With r2SCAN+rVV10, we obtain for Si substituting for Ge (5-fold site) in LaRuGe3 in I4mm (1 in 15) a substitutional energy of -0.03 eV.
With r2SCAN, we obtain for a Pt dopant on a Ni site in MnPdNiAu in I4̄m2 (1 out of 8) (remark: doubtful) a substitutional energy of -0.59 eV.
With PET-OMat-S (machine-learned potential), we obtain for an Al dopant on a Ge site (next to 4 Ir and 5 Ni) in IrNi₃Ge₂ in Pmc2₁ (1 out of 8) a substitutional energy of -0.89 eV.
Calculations on a Se dopant on a S site in MgZn₃STe₃ in Amm2 (1 out of 4) with HSE06 (remark: doubtful: it includes the strain energy of another functional's geometry) yield a substitutional energy of -0.15 eV.
Calculations on Se substituting for P in BaScP2O8 in P-3m1 (1 in 6) with PBEsol yield a substitutional energy of 4.61 eV.
With PBEsol, we obtain for Au substituting for Mn in τ-MnAl in P4/mmm (1 in 16) a substitutional energy of -0.04 eV.
Calculations on a Cl dopant on a S site (site 1 of 2) in MgCu₂SiS₃Se in Cm (1 out of 15) with HSE06 yield a substitutional energy of 1.33 eV.
With HSE06, we obtain for a Si dopant on a Ni site in SrLaNiO₄ in I4mm (1 out of 5) a substitutional energy of -6.21 eV.
With optB88-vdW, we obtain for a Br dopant on a Te site in W₂Mo₂S₇Te in Pm (1 out of 4) (remark: doubtful: it includes the strain energy of another functional's geometry) a substitutional energy of 0.20 eV.
With PBEsol, we obtain for a Pb dopant on an In site in InCuHfSe₃ in Cmcm (1 out of 6) a substitutional energy of 0.44 eV.
Calculations on a Re dopant on a Ga site (site 2 of 2) in monoclinic Ga₂S₃ in Cc (1 out of 12) with WC (remark: doubtful: it includes the strain energy of another functional's geometry) yield a substitutional energy of 3.36 eV.
With r2SCAN, we obtain for Sb substituting for W in wolframite-type MgWO4 in P2/c (1 in 4) (remark: doubtful) a substitutional energy of 5.34 eV.